- monoclinic ZrS2 (C2/m), face: (1 0 0): r2SCAN+rVV10 share of the equilibrium shape on {100} 51 %